Calculated properties

A substitutional carbon impurity at the silicon site paired with a substitutional oxygen impurity at the nitrogen site (C_Si–O_N) in beta-silicon nitride (charge 0, spin 1/2, on the N site with 3 Si at a mean 1.73 Å, about Cs symmetry, nucleus: Si with 4 N at 1.72 to 1.76 Å, 2.72 Å from the atom with the most spin, mean of 2 alike) was studied in r²SCAN on HSE06 geometries, where its net spin on the atom (in its Voronoi cell) equals 0.011 electrons.

Within PBE0-D3(BJ)/SMD//B3LYP-D4, the aqueous oxidation of the Si-Si bond of Si(AsH2)(SiH3)(OH)-SiH3 (a cluster model of silicon with arsenic) by peracetic acid (3 additional explicit water molecules, 1 M etchant, stepwise oxidation) (remark: this method missed its lab check) is found to have a Gibbs energy barrier at 25 °C (largest rise from the reactants or any minimum reached first) of 76.5 kJ/mol and a log10 of the Eyring rate per bond in s⁻¹ (25 °C, 1 mol/L of etchant) of -0.6.

Within rev-vdW-DF2, the band of the antisymmetric Hf-O stretch of OH bonded to two Hf (mixed with the skeletal bend at Hf bonded to N and six O; 4 modes per cell) on aminated monoclinic HfO2(001), with 3.8 bridging NH2 and 3.8 bridging OH per nm² (1.1 nm² supercell) (remark: not checked against measurements; less sure, as it couples to atoms that were held) is found to have an infrared intensity (per cell, field normal to the surface) of 2.9 km/mol.

Within DD-PBE0, (O2)_i in amorphous In–Ga–Zn–O (In:Ga:Zn = 4:1:1) (void-adjacent site where it sits as triplet O2 in charge state 0, one O not bonded to any metal, the other bonded to In at 2.59 Å) (remark: a learned potential made the glass; not checked against measurements, and a related check on crystals missed; one site in one model) is found to have a transition level below conduction band (0/-2) of 0.77 eV, a transition level below conduction band (0/-1) of 1.09 eV and a transition level below conduction band (-1/-2) of 0.45 eV.

Within r²SCAN, a Zn atom (bonded to 4 O at 1.94 to 2.21 Å) in amorphous In-Ga-Zn oxide (In:Ga:Zn = 2:1:3) (defect-free, quenched sample 1) (remark: such values missed their lab check; a learned potential made the glass) is found to have a quadrupole coupling C_Q of ⁶⁷Zn of 28.0 MHz and a field-gradient asymmetry η of 0.80.

Within r²SCAN, the coherent twin boundary on (111) in AlSb in F-43m (a rotation twin, under 2% compressive biaxial strain in the plane) is found to have an expansion normal to the fault of 0.007 Å and a step in an electron's potential energy across the fault (going towards the cation face) of -0.001 eV.

The reaction O-H* + MoCl5 → O-MoCl4* + HCl at a full inhibitor layer of 3-hexyne (bound by hexyne + H* → C6H11*; 2.7 per nm²) on amorphous MoO3 with 4.1 × 10¹⁴ OH/cm² (model of Mo native oxide) (cell footprint 1.46 nm², gas pressure set to 10 Pa) was studied in transition-state theory on optB88-vdW//r²SCAN+rVV10 (remark: not checked against measurements; a higher saddle may lie on the way; from a constrained structure, not a true saddle; one patch of a glass that a learned potential made; the products lie above the transition state; the separated products may be too high; with estimated vibrations), where its log10 of the net rate per site in s⁻¹, ignoring competing reactions (250 °C) equals 0.6, its log10 of the net rate per site in s⁻¹, ignoring competing reactions (400 °C) equals 0.4 and its log10 of the net rate per site in s⁻¹, ignoring competing reactions (550 °C) equals 0.3.

the P63mc phase of GaN incorporating 2.7×10²¹ Mg atoms per cm³ in place of 6.25% of its Ga atoms (non-SOC calculation, ordered array of neutral impurities, host at its undoped r2SCAN lattice constants) was studied in TASK on r²SCAN geometries (remark: not checked against measurements), where its shift of the valence band edge on doping (aligned at the host's cores) equals 0.100 eV, its spectral weight kept by the valence band edge equals 81 %, its share of the valence band edge on Mg equals 1.0 %, its spin splitting of the valence band edge (minority minus majority) equals 0.155 eV, its shift of the conduction band edge on doping (aligned at the host's cores) equals 0.194 eV and its spectral weight kept by the conduction band edge equals 97 %.

Within r²SCAN+rVV10, the etch step (*CH2)2(*O)SiF + HCl(g) → (*CH2)2SiClF + *OH (HCl breaking the Si-O back bond; CH2 in place of two of the site's O neighbours) on single-silanol-terminated (101) surface of α-cristobalite SiO2 with a hydroxyl density of 4.9 nm⁻² (1.63 nm² supercell) (remark: the saddle covers only a later part of the step; the saddle covers only part of the step) is found to have a change in the cell's outward dipole (at the transition state, from the surface before the step) of -0.66 e Å.

Within r²SCAN, an In atom (neighbours O at 2.06, 2.15, 2.15 and 2.35 Å; H at 1.86 Å; nearest metal Ga at 2.92 Å; 1.86 Å from the defect) at an O vacancy holding one H (charge 0; as H on metal; the missing O was bonded to 2 In and 1 Ga; nearest metals Zn at 1.7 Å, Ga at 1.9 Å, In at 2.4 Å, In at 2.5 Å and In at 3.8 Å) in amorphous oxide with a metal composition of In:Ga:Zn = 1:2:1 (remark: not checked against measurements; a learned potential made the glass; it may ionize in a larger cell; this method's Ga and In couplings were 30 to 70% too small in two measured radicals; the isotropic part lacks core polarization; this form is never the stable one in HSE06) is found to have an isotropic ¹¹⁵In hyperfine coupling of 1900 MHz, a principal ¹¹⁵In hyperfine value (smallest in size) of 1849 MHz, a principal ¹¹⁵In hyperfine value (middle in size) of 1852 MHz and a principal ¹¹⁵In hyperfine value (largest in size) of 2000 MHz.

An O atom (neighbours Zn at 2.05 Å (which has 5 O), Zn at 2.21 Å (4 O), In at 2.23 Å (6 O), In at 2.37 Å (6 O); 2.5 Å from the defect) at interstitial H (charge 0; as H on metal; nearest metals Zn at 1.7 Å, In at 2.2 Å, Zn at 2.6 Å, Ga at 3.0 Å and Ga at 3.2 Å) in amorphous oxide with a metal composition of In:Ga:Zn = 5:1:3 was studied in LAK on r²SCAN geometries (remark: a learned potential made the glass; the structure isn't a minimum in HSE06; this form is never the stable one in HSE06), where its net s spin on the atom (in its PAW sphere) equals 0.005 electrons and its net p spin on the atom (in its PAW sphere) equals 0.137 electrons.

gaseous GeClBr⁻ (doublet, anion of: bromochlorogermylene) was studied in ωB97X-D3(BJ), where its harmonic wavenumber (mode 1 of 3 in ascending order) equals 105 cm-1, its harmonic wavenumber (mode 2 of 3 in ascending order) equals 226 cm-1 and its harmonic wavenumber (mode 3 of 3 in ascending order) equals 312 cm-1.